Simulation summary

Task: estimate the r2SCAN result for MoNbSeTe$_{3}$ (P3m1).
Answer: net magnetic moment μ 0.14 μ_B/atom

Task: estimate the PBEsol result for Au$_{9}$Ti$_{2}$Hf (P-3m1).
Answer: net magnetic moment μ 0.29 μ_B/atom

Q: What does PBEsol give for YTi2Mn3 (P4/mmm) (on the lattice of YTi2Ru3) (remark: doubtful)?
A: The net magnetic moment μ is 0.67 μ_B/atom.

Task: estimate the rVV10 result for FeI4 (Cmmm).
Answer: net magnetic moment μ 0.00 μ_B/atom

Q: What does optB86b-vdW give for eta-trimanganese dinitride (I4/mmm)?
A: The net magnetic moment μ is 0.00 μ_B/atom.

Q: What does r2SCAN give for PdIrO$_{4}$ (Cmmm) ((001) plane strained biaxially by +0.75%)?
A: The net magnetic moment μ is 0.21 μ_B/atom.

Task: estimate the MS-B86bl result for Pt$_{5}$Mn (Cmmm).
Answer: net magnetic moment μ 0.80 μ_B/atom

Q: What does rMS-RPBEl give for half-Heusler CoMnTe (+1.5% axial strain in the [111] direction)?
A: The net magnetic moment μ is 1.33 μ_B/atom.